When Ti on Ni's site in NiSi (Pnma) is calculated with GGA-PBEsol (remark: not checked against measurements), the formation energy relative to the most stable Ti site in the extreme Ni-rich limit, where a native defect has zero formation energy is 2.00 eV, the formation energy relative to the most stable Ti site in the extreme Si-rich limit, where a native defect has zero formation energy is 0.00 eV and the ΔEf relative to the most stable Ti site (midpoint chemical potentials) is 0.00 eV.